Simulation summary

the reaction Ru(tmm)(CO)3* → Ru(tmm)(CO)2* + CO* on Al-terminated RuAl(100), tmm: trimethylenemethane by r²SCAN+rVV10//rev-vdW-DF2 (remark: the same calculation in rev-vdW-DF2 missed its lab check; DFT didn't follow the whole path) -> activation barrier from the adsorbed reactant 0.45 eV, energy of the transition state relative to the gas-phase reactant -1.08 eV